Computed values

When SnSi2 (010) [Imm2] (12.3 Å thick hydrogen-passivated film) is calculated with HSE06@PBE, the ionization potential is 4.74 eV.
When H-LaBO3 (010) (10.3 Å thin film) is calculated with DFT-PBE, the ionization potential is 6.39 eV.
We ran DFT (LDA) on ordered PbS0.8Se0.2 (11-20) [R-3m] (4.2 Å thin film) and found that its ionization potential is 4.88 eV.
When NaSbO2 (001) [C2/c] (6.6 Å thin film) is calculated with HSE06@PBE, the ionization potential is 5.52 eV.
When a 2D form of WSSe [R3m] (2 monolayers) is calculated with revPBE (remark: doubtful), the ionization potential is 4.09 eV.
When In2Al3P2As3 (11-20) [R3m] (8.1 Å thin film) is calculated with DFT-PBEsol, the ionization potential is 5.34 eV.
We ran DFT-PBEsol on 3C-SiC (110) (7.7 Å thick hydrogen-passivated film) and found that its ionization potential is 5.02 eV.
We ran DFT-r2SCAN on BaH2 (100) [Pnma] (16.6 Å thin film) and found that its ionization potential is 4.96 eV.
We ran DFT-PBE on CdInAlO4 (11-20) [R3m] (6.7 Å thin film) and found that its ionization potential is 6.05 eV.
When LiBiSeTe (100) [Pmn21] (6.7 Å thin film) is calculated with HSE06@PBE, the ionization potential is 5.18 eV.
When NiTeSe (11-20) [P3m1] (3.7 Å thin film) is calculated with DFT-PBEsol, the ionization potential is 4.37 eV.
We ran rev-vdW-DF2 on a 2D form of ordered W0.5Mo0.5O3 [Amm2] (1-layer-thick film) (remark: doubtful) and found that its ionization potential is 8.88 eV.
When a sheet of SnGeSe2S2 is calculated with PBE+D3(BJ), the ionization potential is 6.02 eV.
When a sheet of InTe [R3m] (2 layers) is calculated with HSE06@PBE, the ionization potential is 5.29 eV.
When BaBiO2Cl (100) [Cmcm] (11.6 Å thin film) is calculated with DFT-r2SCAN, the ionization potential is 6.24 eV.
When SnGe2 (100) [C2/m] (6.3 Å thick hydrogen-passivated film) is calculated with DFT-PBEsol, the ionization potential is 4.64 eV.
When a (11-20) film of Y2ScAlO6 (about 8 Å thick, with Se for the outermost O) is calculated with DFT-PBEsol, the ionization potential is 6.74 eV.
When a 2D form of ordered In0.5Ga0.5Se [R3m] (4 monolayers) is calculated with r²SCAN+D4 (remark: doubtful), the ionization potential is 5.92 eV.
When Ge (111) (6.7 Å thick hydrogen-passivated film) is calculated with DFT-PBE, the ionization potential is 4.68 eV.
We ran PBE+D3 on a 2D form of ordered SnS0.5Se1.5 [Pm] (3 monolayers) (remark: doubtful) and found that its ionization potential is 6.41 eV.
We ran rSCAN on YNbO4 (100) [P21] (5.1 Å thin film) and found that its ionization potential is 7.11 eV.
We ran PBE+D3(BJ) on ordered Sn0.5Ge0.5O2 (001) [P2/c] (10.1 Å thin film) and found that its ionization potential is 7.37 eV.
When GaInAsSb (11-20) [R3m] (4.4 Å thin film) is calculated with WC, the ionization potential is 4.97 eV.
When a 2D form of ordered GeAs0.5P0.5 is calculated with DFT-PBE (remark: doubtful), the ionization potential is 5.35 eV.